First-principles data

Formula & Space group & System & Functional & Result \\
\hline
Sc$_4$CGa$_2$ & I4/mmm, #139 & at the lattice parameters of Y$_4$CGa$_2$ & DFT (PBEsol) & Voigt–Reuss–Hill shear modulus 18.09 GPa; Young's modulus (Voigt–Reuss–Hill average) 39.28 GPa; elastic stiffness constant C$_{11}$ 77.29 GPa; elastic stiffness constant C$_{12}$ -14.82 GPa; elastic stiffness constant C$_{13}$ 3.01 GPa; elastic stiffness constant C$_{33}$ 21.04 GPa \\
C$_6$H$_{12}$S$_2$ & P$\bar{1}$, #2 & at 1 GPa & evGW0@r2SCAN & calculated band-gap energy 5.09 eV \\